Simulation summary

compound & symmetry & system & method & result \\
\hline
SbP & P-1 & neutral P-on-Sb antisite, 36-atom cell & r²SCAN+D3(BJ) & largest shift of a host atom 0.406 Å \\
WC-type RuB & - & vanadium replacing Ru, 1 in 18 & DFT (r2SCAN) & density of states within about 0.4 eV of the Fermi level 0.343 states/eV per atom \\